Calculated properties

Within HSE06 hybrid DFT, In1 La1 Sr1 Te3 (Imm2) is found to have a calculated VBM–CBM gap of 0.94 eV.

CsAlMo2O8 (P-3) was studied in r2SCAN meta-GGA, where its calculated VBM–CBM gap equals 4.59 eV.